DFT results

| Crystal | Space group | Theory | Result |
|---|---|---|---|
| Ba4SI4 | C2/m | r2SCAN+rVV10 | optical reflectivity R at 450 nm 6 %; optical reflectivity R at 550 nm 4 %; optical reflectivity R at 633 nm 5 %; optical reflectivity R at 650 nm 6 % |
| ScZr3Ir4 | Pmmm, no. 47 | DFT-r2SCAN | G-modulus 54.8 GPa; E 150 GPa; Poisson's ratio σ 0.37; D_calc 12.9 g/cm3; bulk modulus B 195 GPa; universal anisotropy 0.14 |